Simulation summary

WTiO4 (space group P-421m), neutral Ti-on-W antisite, 24-atom cell, from the pure elements by PBEsol → formation energy E_f -3.66 eV
LiCu2F5(001) slab (space group Cmcm), 4.9 Å thick film by HSE06 → max. atomic spin moment m_s 0.791 μB
LiAlS2 (space group R3m), (11-20) surface, 7.6 Å film by PBE → CBM depth below vacuum 3.51 eV
Ta2WVO8 (space group P2/m) by LDA → volumetric mass density 9.281 g cm⁻³, average nearest-neighbour interatomic distance 1.960 Å, a-axis length 4.784 Å, lattice constant b 2.835 Å, unit cell dimension c 9.561 Å, lattice angle β of the conventional cell 90.30 °